DFT-LDA run on bilayer of GaSe-type GaInS2 (S-Ga-In-S from the bottom) on HfSe2 in AbC BccB stacking, stacking written from the bottom layer up, anion sites capitalized, lattice mismatch fully accommodated by strain (remark: not checked against measurements) finished: calculated VBM–CBM gap = 0.26 eV
transition-state theory on rev-vdW-DF2//r2SCAN+rVV10 run on Si(100)-(2×1), with one H on each dimer atom, etch step (*Si)2(*SiH)CF + HF(g) → (*Si)2CHF + *SiHF (HF breaking the C-Si dimer bond; C in place of the reacting Si atom), 1.18 nm² cell (remark: r2SCAN+rVV10 missed its lab check on barriers) finished: log10 k (k in s⁻¹, reaction from the adsorbed state, 25 °C) = -13.6, log10 k (k in s⁻¹, reaction from the adsorbed state, 250 °C) = -2.2, log10 k (k in s⁻¹, reaction from the adsorbed state, 600 °C) = 3.8
rev-vdW-DF2 run on SnSSe (Se-Sn-S upward) on PtSe2, AbC BaC stacked heterobilayer, stacking written from the bottom layer up, anion sites capitalized, lattice mismatch fully accommodated by strain (remark: not checked against measurements) finished: VBM relative to the vacuum level above = -6.098 eV, E_CBM − E_vac (top side) = -5.608 eV
DFT (PBEsol) run on Ruddlesden-Popper Sr5Ti4O13 with 2 La_Sr + 2 Al_Ti in a supercell of 2 formula units, lowest-energy configuration found, relaxed to zero stress, space group P-1 (remark: not checked against measurements; its symmetry isn't settled) finished: calculated VBM–CBM gap = 1.95 eV
r2SCAN molecular dynamics run on amorphous SiO2 slab bearing 1.4 free OH groups per square nanometer, one impact of a neutral 5 eV F atom, perpendicular impact, aimed 0.34 Å laterally from an O atom lying 0.6 Å beneath the top and 1.46 Å from a Si atom 1.2 Å beneath the top, 0 K slab (remark: not checked against measurements; one trajectory, not a mean; a learned potential made the glass) finished: relaxed depth of the F that stays, relative to the highest host atom, positive downward = -0.3 Å, post-relaxation number of broken bonds between the remaining slab atoms = 0.00, number of bonds formed anew between the slab's remaining atoms, relaxed structure = 0.00
HSE06 (relaxed in HSE06) run on F on O's site in amorphous Ga-Zn oxide (Ga:Zn = 5:1), at an O site originally bonded to Ga at 1.81 Å, Ga at 1.92 Å, Zn at 2.02 Å, Fermi level at the conduction band minimum, against ½F2 and ½O2 (remark: a learned potential made the glass; not checked against measurements; one site in one model; the ion has left its site, so it's more like an interstitial near a neutral vacancy) finished: defect formation energy E^f[X^q] for q = -1 = 0.40 eV
RPBE on rescaled rev-vdW-DF2 geometries run on Co in place of one Ru atom 0.7 Å below the Ru(10-10) surface (remark: the same calculation in rev-vdW-DF2 missed its lab check on pure metals; its moment differs between functionals, so its structure may too; reference state: its moment differs between functionals, so its structure may too; reference state: a lower magnetic state may have been missed) finished: seg. energy (ref. like site at depth 4.6 Å, negative favors this site) = -0.21 eV
PBEsol on HSE06 geometries run on monoclinic ZrO2 [P21/c], N on O's site next to N on O's site, charge +2, spin 1, on the O site with 3 Zr at a mean 2.09 Å and the O site with 3 Zr at a mean 2.09 Å, about C1 symmetry (remark: the ground state is unsure) finished: sum of N atomic spin populations = 1.46 electrons, sum of O atomic spin populations = 0.26 electrons, sum of Zr atomic spin populations = 0.28 electrons